First-principles data

Calculations on Cl2 H8 Hg1 N4 in C2/m (on the lattice of ZnN4H8Cl2) with LAK yield a theoretical E$_{g}$ (direct) of 3.640 eV.
With SevenNet-0 (machine-learned potential), we obtain for Ga2 Hf6 Rh1 in P$\bar{6}$2m an E$_{form}$ of -0.46 eV atom⁻¹.